Computed values

- tetragonal Cu<sub>5</sub>GaAl<sub>2</sub> [I4/mmm, #139]: r2SCAN Al 3p electron count per atom (filled states) 2.6, occupied Al 3p band center relative to the Fermi level -4.64 eV
- orthorhombic CeEuB<sub>8</sub> [Cmmm, #65]: r2SCAN Eu 4f electron count per atom (filled states) 6.7, occupied Eu 4f band center relative to the Fermi level -0.49 eV, B 2p electron count per atom (filled states) 2.3, occupied B 2p band center relative to the Fermi level -4.70 eV
- orthorhombic NbV<sub>5</sub>Mn<sub>6</sub> [Cmmm, #65]: r2SCAN Nb 4d electron count per atom (filled states) 4.5, occupied Nb 4d band center relative to the Fermi level -2.57 eV, V 3d electron count per atom (filled states) 3.9, occupied V 3d band center relative to the Fermi level -1.95 eV, Mn 3d electron count per atom (filled states) 5.8, occupied Mn 3d band center relative to the Fermi level -2.44 eV
- tetragonal Co<sub>3</sub>Pd<sub>5</sub> [P4/mmm, #123]: r2SCAN Co 3d electron count per atom (filled states) 7.6, occupied Co 3d band center relative to the Fermi level -2.75 eV, Pd 4d electron count per atom (filled states) 9.3, occupied Pd 4d band center relative to the Fermi level -3.08 eV